Relaxed structures from a DFT study of atomic H adsorbed on Ru/Si-terminated CsCl-type RuSi(110) precovered with 14.4 Si per nm²

They can include metastable forms and reference structures, such as a clean host or a free molecule. Learned potentials proposed many of the starting structures, and made any amorphous part.

A slab (HRu32Si46), relaxed in rev-vdW-DF2 with the first 32 atoms held:
79
Lattice="10.1525 0 0 -3.3842 9.5719 0 0 0 25" pbc="T T F"
Ru 0.846 1.196 6
Si 3.384 1.196 6
Ru 5.922 1.196 6
Si 8.46 1.196 6
Si 0 3.59 6
Ru 2.538 3.59 6
Si 5.076 3.59 6
Ru 7.614 3.59 6
Ru -0.846 5.982 6
Si 1.692 5.982 6
Ru 4.23 5.982 6
Si 6.768 5.982 6
Si -1.692 8.375 6
Ru 0.846 8.375 6
Si 3.384 8.375 6
Ru 5.922 8.375 6
Si 0 0 8.072
Ru 2.538 0 8.072
Si 5.076 0 8.072
Ru 7.614 0 8.072
Ru -0.846 2.393 8.072
Si 1.692 2.393 8.072
Ru 4.23 2.393 8.072
Si 6.768 2.393 8.072
Si -1.692 4.786 8.072
Ru 0.846 4.786 8.072
Si 3.384 4.786 8.072
Ru 5.922 4.786 8.072
Ru -2.538 7.179 8.072
Si 0 7.179 8.072
Ru 2.538 7.179 8.072
Si 5.076 7.179 8.072
Si 8.436 1.15 10.146
Ru 0.859 1.204 10.15
Si 3.414 1.227 10.143
Si -0.007 3.547 10.149
Si 5.081 3.611 10.128
Ru 7.595 3.592 10.12
Si 6.795 6.032 10.121
Si -1.672 8.411 10.136
Ru 0.841 8.379 10.131
Ru 5.926 8.385 10.144
Ru 5.905 1.194 10.162
Ru 2.555 3.591 10.163
Si 1.67 5.937 10.176
Ru -0.855 5.992 10.158
Ru 4.246 5.98 10.159
Si 3.357 8.324 10.164
Si 6.761 2.382 12.104
Si -1.634 4.705 12.091
Si 0.01 0.038 12.16
Ru 2.639 0.135 12.234
Ru 9.152 2.253 12.197
Si 1.72 2.37 12.184
Ru 0.759 4.603 12.235
Ru 6.054 4.962 12.231
Ru 2.374 7.046 12.215
Si -0.056 7.245 12.16
Si 5.051 7.15 12.191
Ru 4.132 9.391 12.234
Si 1.709 9.529 12.189
Ru 4.357 2.596 12.31
Si 3.418 4.831 12.27
Ru -2.484 7.335 12.263
Si 7.408 5.719 14.136
Si 5.942 3.602 14.244
Si 4.035 0.99 14.358
Si -0.153 1.349 14.402
Si 7.739 2.02 14.393
Si 0.949 6.818 14.403
Si 7.075 8.517 14.433
Si 6.341 0.146 14.471
Si 1.165 3.275 14.45
Si -0.46 4.952 14.466
Si 3.217 6.071 14.48
Si 4.578 8.028 14.487
Si -0.664 8.633 14.52
Si 3.612 3.394 14.631
H 6.915 6.103 15.511

A slab (HRu32Si46), relaxed in rev-vdW-DF2 with the first 32 atoms held:
79
Lattice="10.1525 0 0 -3.3842 9.5719 0 0 0 25" pbc="T T F"
Ru 0.846 1.196 6
Si 3.384 1.196 6
Ru 5.922 1.196 6
Si 8.46 1.196 6
Si 0 3.59 6
Ru 2.538 3.59 6
Si 5.076 3.59 6
Ru 7.614 3.59 6
Ru -0.846 5.982 6
Si 1.692 5.982 6
Ru 4.23 5.982 6
Si 6.768 5.982 6
Si -1.692 8.375 6
Ru 0.846 8.375 6
Si 3.384 8.375 6
Ru 5.922 8.375 6
Si 0 0 8.072
Ru 2.538 0 8.072
Si 5.076 0 8.072
Ru 7.614 0 8.072
Ru -0.846 2.393 8.072
Si 1.692 2.393 8.072
Ru 4.23 2.393 8.072
Si 6.768 2.393 8.072
Si -1.692 4.786 8.072
Ru 0.846 4.786 8.072
Si 3.384 4.786 8.072
Ru 5.922 4.786 8.072
Ru -2.538 7.179 8.072
Si 0 7.179 8.072
Ru 2.538 7.179 8.072
Si 5.076 7.179 8.072
Si 3.417 1.236 10.133
Ru 5.912 1.186 10.15
Ru 2.538 3.587 10.126
Si 5.102 3.623 10.132
Ru 7.613 3.573 10.121
Ru 4.213 5.987 10.136
Si 3.363 8.33 10.146
Si -1.675 8.406 10.144
Ru 0.836 8.368 10.122
Ru 5.936 8.369 10.121
Ru 0.84 1.198 10.157
Si 8.43 1.151 10.175
Si -0.02 3.543 10.169
Si 1.662 5.934 10.169
Ru -0.862 5.975 10.168
Si 6.788 6.009 10.155
Si 0.02 0.046 12.218
Ru 2.647 0.143 12.202
Ru 9.14 2.265 12.231
Si 1.703 2.374 12.201
Si 6.715 2.438 12.186
Ru 4.298 2.562 12.209
Ru 0.778 4.603 12.222
Si -1.658 4.718 12.187
Si 3.419 4.822 12.207
Ru 6.03 4.941 12.166
Ru 2.39 7.046 12.21
Si -0.044 7.228 12.155
Si 5.084 7.151 12.184
Ru 4.167 9.379 12.186
Si 1.74 9.528 12.175
Ru -2.483 7.358 12.252
Si 7.485 5.794 14.208
Si 4.135 1.082 14.262
Si 6.436 0.3 14.396
Si -0.356 4.993 14.448
Si 3.253 6.148 14.437
Si 0.989 6.92 14.414
Si -0.156 1.388 14.45
Si 7.756 2.252 14.48
Si 1.301 3.309 14.507
Si 3.918 3.634 14.457
Si 4.595 8.106 14.467
Si 7.111 8.377 14.503
Si -0.633 8.737 14.486
Si 6.245 4.03 15.179
H 6.301 4.175 16.683

A slab (HRu32Si46), relaxed in rev-vdW-DF2 with the first 32 atoms held:
79
Lattice="10.1525 0 0 -3.3842 9.5719 0 0 0 25" pbc="T T F"
Ru 0.846 1.196 6
Si 3.384 1.196 6
Ru 5.922 1.196 6
Si 8.46 1.196 6
Si 0 3.59 6
Ru 2.538 3.59 6
Si 5.076 3.59 6
Ru 7.614 3.59 6
Ru -0.846 5.982 6
Si 1.692 5.982 6
Ru 4.23 5.982 6
Si 6.768 5.982 6
Si -1.692 8.375 6
Ru 0.846 8.375 6
Si 3.384 8.375 6
Ru 5.922 8.375 6
Si 0 0 8.072
Ru 2.538 0 8.072
Si 5.076 0 8.072
Ru 7.614 0 8.072
Ru -0.846 2.393 8.072
Si 1.692 2.393 8.072
Ru 4.23 2.393 8.072
Si 6.768 2.393 8.072
Si -1.692 4.786 8.072
Ru 0.846 4.786 8.072
Si 3.384 4.786 8.072
Ru 5.922 4.786 8.072
Ru -2.538 7.179 8.072
Si 0 7.179 8.072
Ru 2.538 7.179 8.072
Si 5.076 7.179 8.072
Ru 0.854 1.19 10.15
Si 3.4 1.217 10.127
Ru 5.903 1.206 10.122
Si 8.456 1.173 10.133
Si 5.078 3.61 10.134
Ru 7.605 3.602 10.119
Si 3.375 8.34 10.144
Si -1.694 8.388 10.149
Ru 0.843 8.365 10.137
Ru 5.928 8.37 10.139
Si -0.011 3.556 10.172
Ru 2.537 3.587 10.154
Ru -0.852 5.978 10.165
Si 1.687 5.953 10.191
Ru 4.225 5.979 10.164
Si 6.778 6.014 10.154
Si 6.746 2.429 12.084
Si -0.027 7.194 12.135
Si 1.705 9.549 12.127
Ru 2.586 0.076 12.214
Ru 9.175 2.28 12.186
Si 1.734 2.354 12.164
Ru 4.297 2.455 12.241
Ru 0.79 4.646 12.246
Si -1.668 4.725 12.179
Si 3.426 4.782 12.236
Ru 5.971 4.885 12.223
Si -3.376 9.546 12.243
Ru 4.168 9.474 12.156
Ru 2.436 7.107 12.265
Si 5.043 7.189 12.275
Ru -2.501 7.253 12.257
Si 4.037 0.748 14.305
Si 7.613 1.647 14.251
Si 5.962 3.482 14.335
Si 7.31 5.518 14.312
Si -0.846 8.351 14.336
Si 2.958 9.167 14.318
Si -0.264 1.077 14.444
Si 1.039 3.034 14.416
Si 3.227 5.897 14.423
Si 0.949 6.658 14.368
Si 3.576 3.21 14.532
Si -0.489 4.802 14.473
Si 6.912 7.96 14.533
Si 4.571 7.646 15.301
H 4.653 7.623 16.809

A slab (HRu32Si46), relaxed in rev-vdW-DF2 with the first 32 atoms held:
79
Lattice="10.1525 0 0 -3.3842 9.5719 0 0 0 25" pbc="T T F"
Ru 0.846 1.196 6
Si 3.384 1.196 6
Ru 5.922 1.196 6
Si 8.46 1.196 6
Si 0 3.59 6
Ru 2.538 3.59 6
Si 5.076 3.59 6
Ru 7.614 3.59 6
Ru -0.846 5.982 6
Si 1.692 5.982 6
Ru 4.23 5.982 6
Si 6.768 5.982 6
Si -1.692 8.375 6
Ru 0.846 8.375 6
Si 3.384 8.375 6
Ru 5.922 8.375 6
Si 0 0 8.072
Ru 2.538 0 8.072
Si 5.076 0 8.072
Ru 7.614 0 8.072
Ru -0.846 2.393 8.072
Si 1.692 2.393 8.072
Ru 4.23 2.393 8.072
Si 6.768 2.393 8.072
Si -1.692 4.786 8.072
Ru 0.846 4.786 8.072
Si 3.384 4.786 8.072
Ru 5.922 4.786 8.072
Ru -2.538 7.179 8.072
Si 0 7.179 8.072
Ru 2.538 7.179 8.072
Si 5.076 7.179 8.072
Ru 0.853 1.195 10.144
Si 3.404 1.224 10.115
Ru 2.534 3.586 10.126
Si 5.093 3.624 10.132
Ru 7.604 3.586 10.125
Ru 4.223 5.991 10.141
Ru 0.842 8.361 10.122
Ru 5.948 8.37 10.14
Ru 5.906 1.185 10.157
Si 8.428 1.151 10.162
Si -0.032 3.546 10.171
Si 1.653 5.949 10.156
Ru -0.861 5.973 10.181
Si 6.79 6.013 10.174
Si 3.36 8.331 10.158
Si -1.666 8.399 10.171
Si 6.736 2.418 12.144
Si 3.326 4.813 12.135
Si 0.03 0.041 12.19
Ru 2.666 0.121 12.187
Ru 9.171 2.266 12.195
Si 1.706 2.364 12.215
Ru 4.264 2.549 12.232
Ru 0.768 4.606 12.244
Si -1.694 4.788 12.231
Ru 5.976 4.845 12.199
Ru 2.411 7.051 12.219
Si 5.103 7.144 12.173
Si -0.015 7.206 12.2
Ru 4.174 9.385 12.212
Si 1.738 9.538 12.197
Ru -2.481 7.332 12.309
Si 4.255 1.285 14.32
Si 4.371 3.962 14.289
Si -0.118 1.41 14.438
Si 7.849 2.187 14.416
Si 3.402 6.261 14.394
Si 6.46 0.304 14.45
Si 1.051 3.4 14.491
Si 6.649 4.214 14.535
Si -0.151 5.347 14.479
Si 1.218 7.243 14.509
Si 4.749 8.22 14.493
Si 7.822 6.173 14.586
Si -2.919 8.511 14.558
Si -0.515 9.001 14.553
H 2.374 3.486 15.242

A slab (HRu32Si46), relaxed in rev-vdW-DF2 with the first 32 atoms held:
79
Lattice="10.1525 0 0 -3.3842 9.5719 0 0 0 25" pbc="T T F"
Ru 0.846 1.196 6
Si 3.384 1.196 6
Ru 5.922 1.196 6
Si 8.46 1.196 6
Si 0 3.59 6
Ru 2.538 3.59 6
Si 5.076 3.59 6
Ru 7.614 3.59 6
Ru -0.846 5.982 6
Si 1.692 5.982 6
Ru 4.23 5.982 6
Si 6.768 5.982 6
Si -1.692 8.375 6
Ru 0.846 8.375 6
Si 3.384 8.375 6
Ru 5.922 8.375 6
Si 0 0 8.072
Ru 2.538 0 8.072
Si 5.076 0 8.072
Ru 7.614 0 8.072
Ru -0.846 2.393 8.072
Si 1.692 2.393 8.072
Ru 4.23 2.393 8.072
Si 6.768 2.393 8.072
Si -1.692 4.786 8.072
Ru 0.846 4.786 8.072
Si 3.384 4.786 8.072
Ru 5.922 4.786 8.072
Ru -2.538 7.179 8.072
Si 0 7.179 8.072
Ru 2.538 7.179 8.072
Si 5.076 7.179 8.072
Ru 0.866 1.164 10.127
Si 3.367 1.186 10.131
Si 0.038 3.63 10.137
Si 5.062 3.565 10.127
Ru 7.6 3.609 10.119
Si -1.711 8.341 10.118
Ru 0.847 8.389 10.123
Ru 5.91 1.22 10.162
Si 8.489 1.219 10.15
Ru 2.538 3.581 10.155
Ru -0.854 5.999 10.151
Si 1.727 6.022 10.172
Ru 4.231 5.977 10.163
Si 6.76 5.953 10.154
Si 3.416 8.407 10.175
Ru 5.925 8.353 10.159
Si 5.03 0.034 12.106
Ru -0.772 2.536 12.107
Ru 7.723 0.135 12.214
Si 1.652 2.355 12.227
Si 6.852 2.426 12.187
Ru 5.81 4.662 12.225
Si -1.608 4.77 12.195
Si 3.404 4.774 12.182
Ru 0.942 4.931 12.213
Si 0.036 7.178 12.166
Ru 2.591 7.377 12.226
Ru -0.959 9.44 12.208
Si -3.366 9.547 12.175
Ru 4.092 2.284 12.302
Ru 7.51 7.025 12.296
Si 5.058 7.158 12.259
Si 3.619 0.445 14.327
Si 5.494 3.196 14.278
Si 7.032 5.229 14.295
Si -1.182 7.99 14.281
Si 9.297 0.48 14.421
Si 7.099 1.298 14.436
Si 0.285 2.549 14.389
Si 2.463 5.224 14.411
Si 0.264 5.998 14.429
Si 2.425 8.913 14.355
Si 2.95 2.763 14.544
Si 3.907 7.074 14.502
Si 6.542 7.568 14.574
Si -1.118 4.309 15.269
H -1.301 4.336 16.766
